neutral P atom interacting with a neutral Nb atom in vacuum, lowest-lying state found, measured from the free-atom dissociation limit by scalar-relativistic MP2 (remark: not checked against measurements; less sure, as one determinant describes the pair poorly) => interaction energy (1.2 Å apart) 43.46 eV
an isolated pair of neutral B and Lu atoms, lowest electronic state found, relative to the separate atoms by scalar-relativistic CCSD(T) (remark: not checked against measurements) => interaction energy (0.15 Å apart) 10520.9 eV, interaction energy (0.2 Å apart) 5795.7 eV, interaction energy (0.25 Å apart) 3506.0 eV, interaction energy (0.35 Å apart) 1544.9 eV, interaction energy (0.4 Å apart) 1073.5 eV, interaction energy (0.45 Å apart) 762.0 eV
neutral Si atom interacting with a neutral Tc atom in vacuum, lowest-lying state found, measured from the free-atom dissociation limit by scalar-relativistic MP2 (remark: not checked against measurements) => interaction energy (1.1 Å apart) 62.15 eV, interaction energy (1.2 Å apart) 38.11 eV, interaction energy (1.3 Å apart) 22.79 eV, interaction energy (1.4 Å apart) 13.08 eV, interaction energy (1.5 Å apart) 6.903 eV, interaction energy (1.6 Å apart) 2.693 eV
neutral Na atom interacting with a neutral Cs atom in vacuum, lowest-lying state found, measured from the free-atom dissociation limit by scalar-relativistic LDA (remark: not checked against measurements) => interaction energy (3.25 Å apart) -0.628 eV
an isolated pair of neutral H and Cl atoms, lowest electronic state found, relative to the separate atoms by scalar-relativistic PBE0 (remark: not checked against measurements) => interaction energy (0.05 Å apart) 3523.4 eV, interaction energy (0.07 Å apart) 2260.2 eV, interaction energy (0.1 Å apart) 1353.9 eV, interaction energy (0.125 Å apart) 955.1 eV, interaction energy (0.15 Å apart) 706.3 eV, interaction energy (0.2 Å apart) 427.8 eV
neutral Ar atom interacting with a neutral I atom in vacuum, lowest-lying state found, measured from the free-atom dissociation limit by scalar-relativistic PBE0 (remark: not checked against measurements) => interaction energy (1.2 Å apart) 86.55 eV, interaction energy (1.3 Å apart) 59.53 eV, interaction energy (1.4 Å apart) 41.15 eV, interaction energy (1.5 Å apart) 28.81 eV, interaction energy (1.6 Å apart) 20.50 eV, interaction energy (1.8 Å apart) 10.62 eV
an isolated pair of neutral S and Cl atoms, lowest electronic state found, relative to the separate atoms by scalar-relativistic Hartree-Fock (remark: not checked against measurements) => interaction energy (0.15 Å apart) 9757.4 eV, interaction energy (0.2 Å apart) 5615.2 eV, interaction energy (0.25 Å apart) 3540.9 eV, interaction energy (0.3 Å apart) 2421.8 eV, interaction energy (0.35 Å apart) 1761.5 eV, interaction energy (0.4 Å apart) 1254.2 eV
neutral P atom interacting with a neutral Co atom in vacuum, lowest-lying state found, measured from the free-atom dissociation limit by scalar-relativistic Hartree-Fock (remark: not checked against measurements) => interaction energy (1.8 Å apart) 2.651 eV, interaction energy (2 Å apart) 0.991 eV
neutral Zn atom interacting with a neutral Sn atom in vacuum, lowest-lying state found, measured from the free-atom dissociation limit by scalar-relativistic Hartree-Fock (remark: not checked against measurements) => interaction energy (0.3 Å apart) 9255.8 eV, interaction energy (0.35 Å apart) 6207.2 eV, interaction energy (0.4 Å apart) 4356.5 eV, interaction energy (0.45 Å apart) 3117.2 eV, interaction energy (0.5 Å apart) 2216.0 eV, interaction energy (0.6 Å apart) 1192.5 eV
neutral Tl atom interacting with a neutral Bi atom in vacuum, lowest-lying state found, measured from the free-atom dissociation limit by scalar-relativistic CCSD(T) (remark: not checked against measurements; less sure, as one determinant describes the pair poorly) => interaction energy (0.9 Å apart) 702.7 eV
neutral Ta atom interacting with a neutral W atom in vacuum, lowest-lying state found, measured from the free-atom dissociation limit by scalar-relativistic Hartree-Fock (remark: not checked against measurements; lacks spin-orbit coupling, which matters here) => interaction energy (1.8 Å apart) 5.374 eV, interaction energy (2 Å apart) 2.295 eV
neutral S atom interacting with a neutral Ca atom in vacuum, lowest-lying state found, measured from the free-atom dissociation limit by scalar-relativistic r2SCAN (remark: not checked against measurements) => interaction energy (0.45 Å apart) 995.1 eV, interaction energy (0.5 Å apart) 748.3 eV, interaction energy (0.6 Å apart) 456.3 eV, interaction energy (0.7 Å apart) 299.4 eV, interaction energy (0.8 Å apart) 198.0 eV, interaction energy (0.9 Å apart) 126.8 eV